DFT results

amorphous In-Ga-Zn-O (In:Ga:Zn = 1:4:1), O atom (bonded to 2 Ga and 1 Zn; 3.80 Å from the defect) at interstitial H (charge -1; as a hydroxyl; nearest metals Zn at 2.4 Å, Ga at 2.5 Å, In at 2.6 Å, Zn at 2.7 Å and Zn at 2.7 Å) / r2SCAN (remark: not checked against measurements; a learned potential made the glass; it may ionize in a larger cell; metals trap two of the electrons, and in HSE06 such forms are almost never as stable as charge +1; without the cell's charged background, about 0.2 eV higher per unit of positive charge; with the core hole its sign may differ) / initial-state O 1s binding energy relative to the average for oxygen in the defect-free film -0.19 eV / initial-state chemical shift of the O 1s XPS binding energy from the same atom's defect-free value -0.07 eV